DFT results

[RPBE//rev-vdW-DF2] the reaction hfac* + H2O2* → Hhfac* + OOH* on Cu(111), Hhfac: hexafluoroacetylacetone (enol), hfac: hexafluoroacetylacetonate (remark: not checked against measurements): reaction energy at infinite separation of the adsorbed species = -0.14 eV
[RPBE ΔSCF on r²SCAN+rVV10 geometries] bare (110)-oriented tantalum surface, C atom (bonded to H, 2 C and Hf, and to 3 Ta of the surface) of intact adsorbed HfCp(NMe2)3, areal coverage of 0.81 per square nanometer (remark: its lab check passed, but had no case like this; partly dissociated, with a bond stretched by over 18%): C 1s core-level binding energy relative to EF (calibrated against one experimental peak) = 285.20 eV
[RPBE on r²SCAN+rVV10 geometries] one Cs atom on free-standing monolayer 1H-MoS2 with Re in place of one Mo (remark: not checked against measurements; assumes that the spin changes freely): Eb for penetration through the sheet, from the landing site = 13.59 eV, energy barrier for passing through the monolayer from its lowest-energy site = 13.63 eV
[HSE06 on r²SCAN geometries] amorphous In-Ga-Zn-O (In:Ga:Zn = 1:3:2), O atom (bonded to 2 In and 2 Ga; 3.40 Å from the defect) at interstitial H (charge +1; as a hydroxyl; nearest metals Zn at 2.5 Å, Zn at 2.5 Å, In at 2.6 Å, In at 2.7 Å and In at 2.8 Å) (remark: such values missed their lab check; a learned potential made the glass): nuclear quadrupole coupling constant C_Q of ¹⁷O = -2.91 MHz
[DD-PBE0 + transition-state theory with r²SCAN prefactors] low-density amorphous InGaZnO4 (mass density 5.24 g/cm³) containing an H_i defect, sample-averaged value (remark: a learned potential made the glass; the activation energy is too high, to judge by measurements): common logarithm of the defect's diffusion coefficient in cm² s⁻¹, charge state +1, 100 °C = -18.0, common logarithm of the defect's diffusion coefficient in cm² s⁻¹, charge state +1, 200 °C = -14.5, common logarithm of the defect's diffusion coefficient in cm² s⁻¹, charge state +1, 300 °C = -12.3, common logarithm of the defect's diffusion coefficient in cm² s⁻¹, charge state +1, 400 °C = -10.8
[ωB97M-V//ωB97X-D3(BJ)] gas-phase negative ion formation via e⁻ + LaCl3(CO) → LaCl2(CO) + Cl⁻ (remark: not checked against measurements): Eth (thermochemical, 0 K) = 1.41 eV
[PBEsol] Mo(110) with no preadsorbed species, band of the C-C stretch of CH3 bonded to C (mixed with the rock of CH3 bonded to C; skeletal bend at S bonded to C and three Mo; one mode per cell) at the reacting site after the step EtSH → SEt* + H* (EtSH dissociates at a bond to H), cell covering 1.1 square nanometres (remark: not checked against measurements; the product may have lower forms): infrared band strength per cell for out-of-plane polarisation = 0.6 km/mol
[HSE06 on r²SCAN geometries] an extra Ni atom in amorphous SnO2, charge +3, Fermi level at mid-gap, mean over cells' lowest sites (remark: not checked against measurements; a learned potential made the glass): solution energy relative to a free Ni atom = -7.68 eV